Crystal & Symmetry & System & Theory & Result \\
\hline
rhombohedral intermetallic Mo6Al7 & R-3m & -1% uniaxial strain along [0001] & r²SCAN+D3(BJ) & average DOS within approximately ±0.4 eV of the Fermi level 0.516 states/eV per atom; strain energy per atom 1.683 meV atom⁻¹; uniaxial normal stress (compression negative) -3.608 GPa \\
trigonal Co2AsO6 & P-31m & - & DFT (r2SCAN) & atomic volume 9 Å^3/atom \\
tetragonal PbZn3Te4 (lead zinc telluride) & I-42m & - & PET-OMAD-S+D3(BJ) (machine-learned potential) & atomic volume 31 Å^3/atom \\
Mg3HgZn3O7 & R3m & - & DFT (r2SCAN) & computed lowest direct bandgap 0.331 eV \\